When silicon substituting for selenium (Si_Se) in Ge4Se3S [P-1, no. 2] (an ordered alloy, on the 2i site with 3 Ge neighbours at a mean 2.57 Å) is calculated with r2SCAN+rVV10, the distance from the Si atom to its nearest neighbour, Ge (charge +4) is 2.46 Å, the displacement of the Si atom from the lattice site (charge +4) is 2.00 Å, the distance from the Si atom to its nearest neighbour, Se (charge +2) is 2.44 Å, the displacement of the Si atom from the lattice site (charge +2) is 0.98 Å, the distance from the Si atom to its nearest neighbour, Ge (charge 0) is 2.46 Å and the displacement of the Si atom from the lattice site (charge 0) is 0.20 Å.